First-principles data

At the r²SCAN level, Y2Zn15Al2 (R-3m) shows a formation energy of -0.28 eV/atom.

At the r2SCAN+rVV10 level, the (0001) facet of SbTe2 (P-3m1) shows a work function of 5.21 eV.